Simulation summary

r2SCAN run on AgHgF3 (Pm-3m) finished: average volume per atom = 17.9 Å³ per atom
HSE12s run on Sr2ZnGeN (P21/m) finished: average DOS within approximately ±0.2 eV of the Fermi level = 0.405 states/eV per atom
HSE06 run on AcMnTeO6 (P-31m) (remark: not the ground state) finished: largest single-site spin moment (m_max) = 3.074 μ_B
HSE06 run on Re5Fe3 (Cmmm), on the lattice of Mn5Fe3 finished: average DOS within approximately ±0.2 eV of the Fermi level = 0.482 states/eV per atom
B1WC run on FeAsP (P2/m) finished: calculated band gap = 1.32 eV
PBEsol run on GaAl3P4 (Pmm2), -1.5% biaxial strain in the (100) plane (remark: without LO-TO splitting) finished: highest phonon wavenumber at q = 0 (without LO–TO splitting) = 455 cm⁻¹
r2SCAN run on CdZn4Se3Te2 (Cm), biaxial ε_∥ = -0.8%, (001) plane (remark: doubtful) finished: directionally averaged hole effective mass (harmonic mean) = 0.489 m_0
r2SCAN run on MnGeN2 (P63/mmc) finished: transverse elastic wave velocity in the polycrystal = 4.480 km s⁻¹, elastic-constant Debye temperature T_D = 671.0 K
PBEsol run on Au6Ni5 (Immm) (remark: doubtful: it relaxed to a cell whose proportions differ from the given one's by over 8%) finished: average volume per atom = 14.4 Å³ per atom
PBEsol run on Fe3Ni2 (P4/mmm) finished: unit cell dimension a = 2.444 Å, c-axis length = 18.11 Å, D_calc = 8.748 g/cc, average nearest-neighbour interatomic distance = 2.444 Å
PBEsol+D3(BJ) run on CsZnP (P-6m2) finished: average volume per atom = 26.2 Å³ per atom
HSE06 run on BaSrCa2As2O (I4mm) finished: formation enthalpy = -1.86 eV per atom
PBEsol+SOC run on HfZrIr2Co2In2 (P-4m2) finished: average DOS within approximately ±0.2 eV of the Fermi level = 0.390 states/eV per atom, largest single-site spin moment (m_max) = 0.966 μ_B, largest single-atom μ_orb (magnitude) = 0.026 μ_B
HSE06 run on SrLiAs (P63/mmc) finished: formation enthalpy = -1.16 eV per atom
v2-sregTM run on B2 TiIr, at 12 GPa (remark: doubtful) finished: average Fermi velocity = 2.967 10⁵ m/s
r2SCAN run on Mn2NiMoO6 (R3) (remark: doubtful) finished: magnetic moment per atom = 0.80 Bohr magnetons per atom